Ca4PuSe5 [I4/mmm]; r2SCAN+rVV10; sizes of spin moments (with spin-orbit coupling, Pu) 5.03 μB
Cs2NpF7 [C2/c]; r2SCAN+U; sizes of spin moments (with spin-orbit coupling, Np) 1.66 μB; net spin moment (with spin-orbit coupling) 1.88 μB per formula unit
Eu$_2$AgTe$_4$ [P$\bar{4}$m2, no. 115]; r2SCAN+rVV10; sizes of spin moments (with spin-orbit coupling, Eu) 6.75 μB; net spin moment (with spin-orbit coupling) 13.50 μB per formula unit
Ba3CrPu2O9 [P-3m1]; r2SCAN; sizes of spin moments (with spin-orbit coupling, Cr) 2.40 μB; net spin moment (with spin-orbit coupling) 3.68 μB per formula unit
CrPt$_{12}$Al$_3$ [P4/mmm, no. 123]; r2SCAN; sizes of spin moments (with spin-orbit coupling, Cr) 3.11 μB
Pb$_2$CuPuO$_8$ [C2/m, no. 12]; r2SCAN+U; sizes of spin moments (with spin-orbit coupling, Cu) 0.66 μB; sizes of spin moments (with spin-orbit coupling, Pu) 1.61 μB
Cs$_3$LiU$_2$Se$_6$ [C2/m, no. 12]; r2SCAN+rVV10; sizes of spin moments (with spin-orbit coupling, U) 1.89 μB; net spin moment (with spin-orbit coupling) 3.77 μB per formula unit
Hf4CoGa3 [Pmm2]; r2SCAN; sizes of spin moments (with spin-orbit coupling, Co) 1.18 μB